Computed values

Task: estimate the DFT-r2SCAN result for Fe segregated at the Σ5 (310)[001] symmetric tilt grain boundary in bcc Mo (substituting for Mo 2.1 Å from the boundary plane, one solute atom per 0.78 nm²) (remark: this method missed its lab check).
Answer: solute segregation energy, referenced to a substitutional site in bulk Mo (negative values favour segregation) -0.15 eV